Computed values

| Formula | Symmetry | Case | Method | Lowest optical phonon at the zone centre (negative if imaginary) [cm⁻¹] |
|---|---|---|---|---|
| 1T-RhTe₂ | - | +1.2% biaxial strain parallel to (0001) | DFT (PBE) | 102.0 |
| ordered In₀.₅Ga₀.₅P | P3m1, #156 | -4.5% biaxial strain parallel to (0001) | DFT (PBEsol) | 40.52 |